Formula  Space group  System  Theory  Result
monoclinic hafnium(IV) oxide  P21/c, #14  complex of a substitutional Y impurity at the Hf site and a substitutional Sn impurity at the Hf site, charge +1, spin 1, about C1 symmetry, nucleus: Sn with 6 O at 2.00 to 2.13 Å, part of the defect, 4.52 Å from the atom with the most spin  r2SCAN on HSE06 geometries  net spin on the atom (in its Voronoi cell) -0.006 electrons
4H-carborundum  -  complex of a substitutional vanadium impurity at the Si site and a C-on-Si antisite, 4H polytype, charge -1, spin 1, on the quasi-cubic site of Si and the quasi-cubic site of Si, about C1 symmetry, nucleus: Si with 4 C at 1.85 to 1.91 Å, 3.06 Å from the atom with the most spin  HSE  net spin on the atom (in its Voronoi cell) 0.008 electrons; net s spin on the atom (in its PAW sphere) 0.004 electrons; net p spin on the atom (in its PAW sphere) 0.003 electrons